Calculated properties

Q: What does PBEsol ΔSCF on r2SCAN+rVV10 geometries give for an O atom (in a molecule with no bond to the surface; bonded to C and Si) of intact adsorbed SiMe3(OMe) on Ru(0001), with a quarter layer of O in hcp hollows (2×2) (coverage 0.99 per nm²) (remark: its lab check passed, but had no case like this)?
A: The core-level O 1s binding energy (from the Fermi level, calibrated to one measured line) is 531.98 eV.

Task: estimate the r2SCAN+rVV10 result for the band of the antisymmetric Al-N stretch of NH bonded to three Al (7 modes per cell) on AlN(10-10), with one F on each top Al and one H on each top N (0.9 nm² surface cell).
Answer: harmonic wavenumber (intensity-weighted mean) 656 cm-1 and harmonic wavenumber with D in place of H 614 cm-1

Q: What does rev-vdW-DF2//r2SCAN+rVV10 give for the ligand transfer F* + HBr → Br* + HF, which hands Br to a top Hf atom (originally bonded to 5 F and 3 O) on fluorinated monoclinic HfO2(-111) surface at a F coverage of 18.3 nm⁻² (1.31 nm² supercell) (remark: r2SCAN+rVV10 missed its lab check on barriers; a higher saddle may lie on the way; a lower path may exist; a surface atom is also pulled from its site; other bonds change too; the saddle covers only part of the step; the starting site has a lower form; the surface is metastable, as it has a lower form)?
A: The reverse barrier (from the adsorbed products) is 0.58 eV.

Q: What does DFT (r2SCAN) give for a Zn atom (with a share of the trapped electrons; neighbours O at 2.02, 2.06 and 2.09 Å; nearest metal Ga at 2.52 Å; 1.53 Å from the defect) at an O vacancy (charge 0; the missing O was bonded to 2 Ga and 1 Zn; nearest metals Zn at 1.5 Å, Ga at 1.6 Å, Ga at 2.5 Å, Zn at 3.0 Å and Ga at 3.3 Å) in Ga-Zn-O in the amorphous phase (Ga:Zn at. ratio 1:1) (remark: such values missed their lab check; a learned potential made the glass)?
A: The quadrupole coupling C_Q of ⁶⁷Zn is -15.4 MHz and the field-gradient asymmetry η is 0.45.

Task: estimate the rev-vdW-DF2 result for an ordered monolayer of the carboxylic acid C9H18O2 (R-COOH → RCOO* + H*, R = octyl, H* on a surface anion) on bare ZnO(10-10) in the wurtzite structure (3.98 molecules/nm², 2 per cell) (remark: this kind of calculation missed its lab check; such changes were mostly too negative).
Answer: change in work function on coating (the step in the vacuum level, with no band bending) -0.69 eV

Q: What does r2SCAN+rVV10 + harmonic transition-state theory on rescaled r2SCAN geometries and vibrations give for Ar migration by the interstitial mechanism in MoN (Pnma) (at rest Ar takes a site of N and pushes that atom out, in the fastest direction, along [010]) (remark: not checked against measurements; the small cell strains the interstitial, raising its energy; the barrier along one axis is at rougher settings; one hop wasn't confirmed by a DFT saddle, so a barrier may be higher; most of the impurity would be trapped at vacancies, so a measured diffusivity would be lower)?
A: The log10 of the diffusivity in m²/s (100 °C) is -38.1, the log10 of the diffusivity in m²/s (400 °C) is -24.5, the log10 of the diffusivity in m²/s (800 °C) is -18.1, the activation energy of diffusion (Arrhenius slope at 400 °C) is 2.26 eV and the log10 of the diffusion prefactor D0 in m²/s (400 °C) is -7.5.

Task: estimate the ωB97X-D3(BJ) result for gaseous PtMe3(NH2) (name: amidotrimethylplatinum).
Answer: zero-point energy 3.721 eV

Q: What does DFT (r2SCAN) give for Re substituting for Al in Al8SbAs7 (F-43m) (ordered alloy, 16e Wyckoff site, mixed As3Sb1 coordination shell, average bond length 2.49 Å) (remark: the spin is unsure)?
A: The unpaired electrons (charge +2) is 2, the unpaired electrons (charge 0) is 0.0 and the local moment on the Re atom (charge +2, in its PAW sphere) is 1.51 μB.

Task: estimate the B3LYP-D4/C-PCM result for the fourth intermediate in the aqueous cleavage of the Si-N bond of Si(NH2)2(OH)-NHSiH3 (a cluster model of silicon nitride) by HF (2 further explicit waters, etchant at 1 mol/L, associative path; at this point: adduct).
Answer: Si-N distance (bond to the leaving group) 1.785 Å, Si-F distance (new bond) 1.747 Å and angle between the new bond and the bond to the leaving group 180 degrees

Q: What does RPBE//rev-vdW-DF2 give for SiFI3* → SiFI2* + I* on Co/Si-terminated CoSi2(110) (remark: not checked against measurements)?
A: The reaction energy (each species adsorbed separately) is -1.30 eV.

Task: estimate the PBE0-D3(BJ)/SMD//B3LYP-D4 with 12 explicit outer waters result for the reaction of [Te(HPO4)(OH)5]⁻ with H3PO4 in water to give [TeO(H2PO4)2(OH)3]⁻ and H2O (ligand, in any protonation state: phosphate) (remark: not checked against measurements, and ωB97M-V/SMD's mean absolute error on binding constants is 2.5 log units; a species may have a lower form).
Answer: log10 of the equilibrium constant at 25 °C 0.6

Task: estimate the r2SCAN+rVV10 result for the reaction O-Fe(C5H5)* + H2S → O-Fe(SH)* + CpH (co-reactant's ligand exchange; following O-H* + FeCp2 → O-Fe(C5H5)* + CpH; the grafted Fe is bonded to one O and one OH of the surface) on hydroxylated α-cristobalite SiO2(101) with 4.9 single silanols per nm² (1.63 nm² supercell).
Answer: length of the new Fe-S bond in the product 2.23 Å

Q: What does rev-vdW-DF2 give for the step in which adsorbed CH2C(O)CHC(O)O and adsorbed O react to give adsorbed CHC(O)CHC(O)O and adsorbed OH on Rh(100) (remark: not checked against measurements)?
A: The reaction energy (each species adsorbed separately) is 0.24 eV.

Task: estimate the DFT (r2SCAN) result for Sn substituting for Se in MgZn7Se8 (F-43m) (ordered alloy, 16e Wyckoff site, 4-fold Zn coordination, average bond length 2.47 Å) (remark: this charge state isn't settled).
Answer: Bader charge of the Sn atom (defect charge +2) 0.31 e and Bader charge of the Sn atom (defect charge +1) 0.02 e

Q: What does rev-vdW-DF2//r2SCAN+rVV10 give for the reaction Sr* + TMEDA(g) → Sr(TMEDA)* (TMEDA = tetramethylethylenediamine) at a top Sr atom (originally bonded to 7 F) on (111) SrF2 surface (1.29 nm² supercell) (remark: not checked against measurements)?
A: The reaction energy of the ligand's uptake is -0.82 eV.

Q: What does hybrid DFT (HSE06) give for Au substituting for Ga in zinc-blende GaAs (charge +1, spin 3/2, about C3v symmetry, nucleus: As with 3 Ga at 2.45 to 2.46 Å and 1 Au at 2.52 Å, 2.52 Å from the atom with the most spin, mean of 3 alike) (remark: the ground state is unsure; the isotropic part lacks core polarization; in a test radical the isotropic part was over 25% off the all-electron value)?
A: The principal ⁷⁵As hyperfine value (smallest in size) is -7.98 MHz, the principal ⁷⁵As hyperfine value (middle in size) is -10.3 MHz and the principal ⁷⁵As hyperfine value (largest in size) is 75.1 MHz.

Q: What does DFT (r2SCAN) give for N on O's site in cubic Y2O3 (Ia-3) (net spin 1 μB at charge 0 and 0 μB at charge -1) (remark: such energies were too low in their lab check)?
A: The vertical emission energy if radiative (electron capture at charge 0) is 1.95 eV and the vertical photoionization energy (electron release from charge -1) is 3.92 eV.

Task: estimate the DFT (r2SCAN) result for an O atom (neighbours Zn at 1.89 Å (which has 3 O), Ga at 1.94 Å (5 O), Zn at 2.09 Å (4 O), In at 2.17 Å (6 O); 2.84 Å from the defect) at an O vacancy holding one H (charge +1; as H on metal; the missing O was bonded to 3 In and 1 Zn; nearest metals In at 2.2 Å, In at 2.3 Å, Zn at 2.5 Å, In at 2.6 Å and Ga at 3.3 Å) in a-InGaZnO (In:Ga:Zn = 4:1:1) (remark: not checked against measurements; a learned potential made the glass; without the cell's charged background, about 0.2 eV higher per unit of positive charge; with the core hole its sign may differ).
Answer: initial-state O 1s binding-energy shift (relative to its element's mean in the defect-free film) 0.50 eV and initial-state O 1s binding-energy shift (relative to the same atom without the defect) 0.58 eV

Task: estimate the r2SCAN+rVV10 result for the reaction TiCl4 → TiCl3* + Cl* (dissociative adsorption) on clean Au(111) (1.16 nm² supercell).
Answer: Bader charge of the reacting Ti atom at the transition state 1.92 e and Bader charge of the reacting Cl atom at the transition state -0.47 e

Q: What does DD-PBE0 on HSE06 geometries give for Ca substituting for Ga neighboring N substituting for O in beta-Ga2O3 (C2/m) (charge +3, spin 1/2, on the O site with 3 Ga at a mean 1.91 Å and the Ga site with 6 O at a mean 2.00 Å, about C1 symmetry, nucleus: Ga with 3 O at 1.78 to 1.79 Å and 1 N at 2.24 Å, 2.24 Å from the atom with the most spin)?
A: The quadrupole coupling eQVzz/h of ⁶⁹Ga is 82.7 MHz and the net spin on the atom (in its Voronoi cell) is 0.003 electrons.

Task: estimate the BEEF-vdW on rev-vdW-DF2 geometries result for an ordered monolayer of the carboxylic acid C12H24O3 (R-COOH → RCOO* + ½ H2, R = 11-hydroxyundecyl) on bare Ir(111) (3.93 molecules per nm², 1 per cell) (remark: not checked against measurements; a thicker slab probably binds a little more strongly).
Answer: reaction energy per molecule (from the uncoated surface and the gas, negative if favourable) -1.13 eV

Task: estimate the DD-PBE0 on HSE06 geometries result for Fe on Ga's site next to Ge on Ga's site in wurtzite GaN (P63mc) (charge +1, spin 5/2, about Cs symmetry, nucleus: N with 1 Ge at 1.88 Å, 2 Ga at 1.98 Å and 1 Fe at 2.01 Å, 2.01 Å from the atom with the most spin).
Answer: isotropic ¹⁴N hyperfine coupling a 4.71 MHz, axial ¹⁴N hyperfine coupling b (A∥ = a + 2b) 1.02 MHz, quadrupole coupling eQVzz/h of ¹⁴N 1.45 MHz and net spin on the atom (in its Voronoi cell) 0.142 electrons

Q: What does BEEF-vdW + harmonic transition-state theory on rescaled rev-vdW-DF2 geometries and vibrations give for inward diffusion of N at the W(110) surface (the most weakly bound atom of an adsorbed layer of 10.5 N atoms/nm² (6 per cell), with the others left on the surface, from its most stable site up to 2.15 Å deep to that 2.15 to 4.3 Å deep) (remark: not checked against measurements)?
A: The log10 of the rate constant in s⁻¹ (200 °C) is -8.9, the log10 of the rate constant in s⁻¹ (300 °C) is -5.1 and the log10 of the rate constant in s⁻¹ (400 °C) is -2.4.

Q: What does r2SCAN+rVV10 give for the band of the rock of CH3 bonded to C (mixed with the skeletal bend at N bonded to two C and Hf; skeletal bend at Hf bonded to two Ge and three N; the 3rd highest in wavenumber of 3 such; one mode per cell) at the reacting site after the step Hf(NEtMe)4 → Hf(NEtMe)3* + NEtMe* on bare Ge(100), with buckled dimers (p(2×2)) (1.3 nm² cell) (remark: the product may have lower forms)?
A: The harmonic wavenumber is 405 cm-1 and the harmonic wavenumber with D in place of H is 358 cm-1.

Task: estimate the ωB97M-V//ωB97X-D3(BJ) result for the protonolysis reaction Nb(OH)F4(g) + H2O(g) → Nb(OH)2F3(g) + HF(g).
Answer: Eckart tunneling factor at the highest transition state (100 °C) 1, Eckart tunneling factor at the highest transition state (200 °C) 1, Eckart tunneling factor at the highest transition state (300 °C) 1 and Eckart tunneling factor at the highest transition state (400 °C) 1

Q: What does RPBE//rev-vdW-DF2 give for the reaction AlH3(N(CH3)3)* → AlH2(N(CH3)3)* + H* on Al/Rh-terminated RhAl(110) precovered with 5.9 Cl per nm² (1.01 nm² cell) (remark: the layer rearranges into a higher form than its reference, and a lower one may exist)?
A: The activation barrier from the adsorbed reactant is 0.11 eV, the energy of the transition state relative to the gas-phase reactant is -1.49 eV and the energy of the transition state less that on the clean surface, both relative to the gas is 0.68 eV.

Task: estimate the hybrid DFT (HSE06) result for S-decorated O vacancy near the interface of amorphous HfO2 on amorphous In2O3 (distance from interface 1 into the amorphous HfO2: 5.4 Å) (remark: one site in one model; the defect moves or rebonds away from this site; this method missed its lab check).
Answer: isotropic S-33 hyperfine coupling of the atom with the most spin (charge state +5) 21.2 MHz

Q: What does PBEsol ΔSCF on r2SCAN+rVV10 geometries give for a C atom (in a molecule with no bond to the surface; bonded to H, N and 2 C; one of 2 alike) of intact adsorbed SiH3(NiPr2) on amorphous InGaZnO4 with 6.9 OH per nm² (coverage 0.86 per nm²) (remark: its lab check passed, but had no case like this; one small patch, and a learned potential made the glass; the surface is metastable, as it has a lower form)?
A: The core-level C 1s binding energy (from the vacuum level of the adsorbate-free surface, calibrated to one measured line) is 290.61 eV.

Task: estimate the HSE06 (relaxed in HSE06) + transition-state theory with r2SCAN prefactors result for molecular O2 at an interstitial site in a-In-Ga-O (In:Ga atomic ratio 1:5) (mean over sites beside voids) (remark: a learned potential made the glass; not checked against measurements; only 4 of 8 sites gave a value; it may sooner change its charge at most sites; a lower hop is often missed; one hop doesn't show how mobile it is).
Answer: log10 of the lowest-barrier hop's rate per second (charge 0, O2 moves to another place, at 100 °C) -15.3, log10 of the lowest-barrier hop's rate per second (charge 0, O2 moves to another place, at 250 °C) -7.4 and log10 of the lowest-barrier hop's rate per second (charge 0, O2 moves to another place, at 400 °C) -3.0

Q: What does a mean-field microkinetic model on RPBE//rev-vdW-DF2 (worse than guessing on published processes) give for thermal ALD of HfN on Hf/N-terminated HfN(100) from Hf(N(CH3)2)3Cp, then NH3, then H2 (doses: 10 Pa for 2 s then 100 Pa for 10 s then 100 Pa for 10 s, with 5 s purges) (remark: this model missed its lab check; the model lacks some of a nitride's states, so a lack of growth may be false; growth from the precursor alone may be false; the model has no sink for the precursor's carbon, so any that stays limits growth; saturation is unsure, as dense layers rebuild the surface; no growth of HfN; that may be false, as this functional puts deposition too far uphill)?
A: The net Hf growth per cycle (100 °C) is 0.00 atoms/nm², the net N growth per cycle (100 °C) is 0.00 atoms/nm², the net Hf growth per cycle (200 °C) is 0.00 atoms/nm², the net N growth per cycle (200 °C) is 0.00 atoms/nm², the net Hf growth per cycle (300 °C) is 0.00 atoms/nm² and the net N growth per cycle (300 °C) is 0.00 atoms/nm².

Q: What does hybrid DFT (HSE06) give for Be substituting for Ga neighboring a Sb-site vacancy in zinc-blende GaSb (F-43m) (lowest formation energy configuration for each q) (remark: not checked against measurements)?
A: The lowest principal value of the elastic dipole (positive if it expands the crystal) (charge 0) is -16.9 eV, the middle principal value of the elastic dipole (positive if it expands the crystal) (charge 0) is -5.3 eV and the highest principal value of the elastic dipole (positive if it expands the crystal) (charge 0) is -3.0 eV.

Q: What does rev-vdW-DF2 give for solid C3H9BF3P (SMILES C[P+](C)(C)[B-](F)(F)F) (molecular crystal, sp. gr. P21/m, Z(primitive) = 2) (remark: this method missed its lab check on differences between like compounds; this functional's sublimation energies depend on the pseudopotentials)?
A: The static sublimation energy (no vibrations) is 99.7 kJ/mol, the sublimation enthalpy at 298 K is 93.1 kJ/mol, the energy to separate the crystal into unrelaxed molecules is 112.2 kJ/mol and the energy change of a free molecule on relaxing from its shape in the crystal is -12.5 kJ/mol.